Simulation summary

| Compound | Space group | System | Functional | Remark | Result |
|---|---|---|---|---|---|
| 4H-SiC | P63mc | B on C's site next to Ge on Si's site, 4H polytype, charge +1, spin 1, on the hexagonal site of Si and the quasi-cubic site of C, about C1 symmetry, nucleus: Ge with 3 C at 1.94 to 1.96 Å and 1 B at 2.04 Å, part of the defect, 2.04 Å from the atom with the most spin | DD-PBE0 on HSE06 geometries | the ground state is unsure | integrated spin magnetization in the atom's Voronoi volume 0.080 electrons |
| GaN capped with SiO2 on its polar surfaces | - | O vacancy with added H (charge +3; 1.6 Å into the amorphous SiO2 from the interface at the Ga face (0001) of GaN; nearest its centre are H at 0.0 Å, O at 1.0 Å and O at 1.9 Å) in a stack | PBEsol on HSE06 geometries | atoms' shifts narrowly missed their lab check; one small model of the interface; atoms move off their sites; the passivant doesn't stay bonded at the defect | defect-induced O 1s core-level binding-energy shift without final-state effects, for an individual atom 2.7 Å from the defect centre 1.32 eV; defect-induced O 1s core-level binding-energy shift without final-state effects, for an individual atom 2.8 Å from the defect centre 1.80 eV; defect-induced Si 2p core-level binding-energy shift without final-state effects, for an individual atom 2.9 Å from the defect centre 1.79 eV; defect-induced O 1s core-level binding-energy shift without final-state effects, for an individual atom 3.1 Å from the defect centre 1.97 eV; defect-induced N 1s core-level binding-energy shift without final-state effects, for an individual atom 3.2 Å from the defect centre 1.17 eV; initial-state O 1s core-level shift (CLS) in binding energy due to the defect for a single atom at 3.4 Å from its centre (lower in value of 2 inequivalent sites there) 1.40 eV |
| amorphous SnO2 | - | reaction Sn-O + NH3 → Sn-NH2 + H-O of one molecule with one Sn-O bond, at one 2.01 Å bond picked for a low transition state, with the attacked Sn bonded to 6 O, and the leaving O to 3 Sn at angles of 132° and 138° to the bond | transition-state theory on r²SCAN+rVV10 | not checked against measurements; a learned potential made the glass; other bonds change too; may be several orders of magnitude too high; the search is unsure in glasses with a metal; includes the molecule's move from another atom, where it may react more easily; the attacked bond doesn't fully break; no tunnelling or back reaction | log10 of the rate constant in s⁻¹ from the pre-reaction complex at 25 °C 6.5 |
| Al2 Y1 | Fd-3m, No. 227 | vacancy–nitrogen defect pair (V(Y)–N(i)) | r2SCAN | not checked against measurements | E_f − E_f,min for N sites, Al-rich limit bounded by zero native defect formation energy 0.57 eV; E_f − E_f,min for N sites, Y-rich limit bounded by zero native defect formation energy 3.25 eV; ΔEf relative to the most stable N site (midpoint chemical potentials) 1.91 eV |
| an adlayer of atomic P on Al/Ru-terminated RuAl(110) | - | 1.01 nm² cell | r²SCAN+rVV10//rev-vdW-DF2 | not checked against measurements; at best metastable in rev-vdW-DF2; a forced packing, past saturation; the slab's lower magnetic state isn't used | adsorbate formation energy averaged over the layer, 17.8 nm⁻², with chemical potentials set by PH3(g) and H2(g) -0.68 eV |
| reaction Al(N(CH3)2)(Cp)* → Al(N(CH3)2)* + (Cp)* on Al-terminated NiAl(100) | - | - | optB88-vdW//rev-vdW-DF2 | this method puts whole depositions too far uphill; an adsorbate's ring lies on the surface, and has nearly left its metal | reaction energy with each species adsorbed separately -0.31 eV |
| zinc blende ZnS | - | vacancy on the sulfur sublattice (V(S)), spin-polarized, total moment 0 μB at charge state +2 and 1 μB at charge state +1 | DD-r²SCAN + one-dimensional multiphonon theory with HSE06 coupling | one charge is never the lowest (negative U); from an extrapolated curve; such values missed their lab check badly, and real capture can be far faster | electron trapping cross-section at room temperature, direct multiphonon mechanism, trap charge +2 before capture 1.8e-14 cm² |
| Mg3CdTe4 | P-43m | Co on Mg's site, an ordered alloy, with the pure elements as reservoirs | HSE06 | a hybrid suits this metal reservoir poorly; not checked against measurements | formation energy ΔEf with the Fermi level at the center of the bandgap 1.19 eV; most stable charge state with the Fermi level at midgap 0.00 e; formation energy (charge 0, Fermi level at VBM) 1.19 eV; formation energy (charge -1, Fermi level at VBM) 3.47 eV |
| α-cristobalite SiO2(101) with 4.9 Q³ silanols/nm² | - | O atom (in FeHO; bonded to H and Fe; accepting an H bond from O) of the adsorbed product of the step O-Fe(C5H5)* + H2O → O-Fe(OH)* + CpH (earlier: FeCp2 binds at O-H and loses Cp as CpH), coverage = 0.61/nm2 | PBEsol ΔSCF on r²SCAN+rVV10 geometries | not checked against measurements; the product may have lower forms | shift in O 1s core ionisation energy relative to oxygen attached to 2 H in H2O gas -2.70 eV |
| the gas-phase protolysis Ga(CH3)3 + HBr → Ga(CH3)2Br + CH4 | - | - | PBE0-D3(BJ)//ωB97X-D3(BJ) | - | ΔH_rxn at 298 K -162.8 kJ/mol |
| amorphous phase of In-Ga-Zn-O with 3:2:1 cation stoichiometry | - | In atom (bonded to 6 O at 2.11 to 2.24 Å), defect-free, melt-quenched sample 8 | LAK on r²SCAN geometries | such values missed their lab check, which had only other elements; a learned potential made the glass | ¹¹⁵In C_Q -96 MHz |
| sublimation Al3(CH2SiMe3)6H3(s) → Al3(CH2SiMe3)6H3(g) (CH2SiMe3 has SMILES C[Si](C)(C)[CH2-]) | - | molecular solid with P21/c symmetry, 4-formula-unit primitive cell, idealized ordered version of a disordered crystal | PBE0-D4//rev-vdW-DF2 | the same calculation in rev-vdW-DF2 missed its lab check on differences between like compounds | electronic sublimation energy (no vibrational corrections) 143.9 kJ/mol; molar enthalpy of sublimation at T = 298 K, taken as the electronic sublimation energy minus 2RT 139.0 kJ/mol; D4 London dispersion contribution to the sublimation energy (no vibrations) 177.7 kJ/mol |
| Ge(100)-(2×1), with one H on each dimer atom | - | recoil ejection of GeH from the surface, kick along the outward normal to the group GeH as a whole, which has 3 Ge-Ge bonds to the surface and whose Ge lies 1.45 Å below the highest atom, 1.28 nm² cell at 0 K, one trajectory after a recoil of 8.04 eV | r²SCAN molecular dynamics | - | magnetic moment summed over the atomic spheres of the GeH at 12.97 fs 0.00 Bohr magnetons; magnetic moment summed over the atomic spheres of the GeH at 25.45 fs 0.00 Bohr magnetons; magnetic moment summed over the atomic spheres of the GeH at 39.38 fs 0.00 Bohr magnetons; magnetic moment summed over the atomic spheres of the GeH at 55.92 fs 0.00 Bohr magnetons; magnetic moment summed over the atomic spheres of the GeH at 76 fs 0.07 Bohr magnetons; magnetic moment summed over the atomic spheres of the GeH at 97.51 fs 0.16 Bohr magnetons |
| disilicon dinitride oxide (Si2N2O) | Cmc2_1, No. 36 | oxygen-on-nitrogen antisite defect (O(N)), spin-polarized, total moment 1 μB at charge state -2 and 0 μB at charge state -3 | r2SCAN | one charge is never the lowest (negative U); such energies were too low in their lab check | vertical excitation energy from the defect level to the CBM, initial charge state -3 2.01 eV; vertical emission energy for recombination of a valence band hole with the defect in charge state -3 3.61 eV |
| boron nitride (BN) | F-43m, No. 216 | (111) facet, step-cut slab, t = 18.8 Å, 2D cell parameters 5.11 Å, 5.11 Å and 60°, on one side, B at 0.14 Å inward of the atom nearest the vacuum | r2SCAN | may depend on the slab's thickness; the slab has begun to turn into another phase | partial charge from Bader analysis 2.27 e; shortest boron-nitrogen distance 1.485 angstrom |
| (0001) surface of β-Si3N4 covered with NH2 (6.0 nm⁻²) and NH (6.0 nm⁻²) | - | reaction N-H* + B(OEt)3 → N-B(OEt)2* + EtOH (first ligand exchange), cell area 1.50 nm² | r²SCAN+rVV10 | charges from the smooth valence density | Bader charge QB (reacting N, TS) -1.92 e; Bader charge QB (reacting H, TS) 0.57 e; Bader charge QB (reacting B, TS) 2.35 e; Bader charge QB (reacting O, TS) -1.27 e |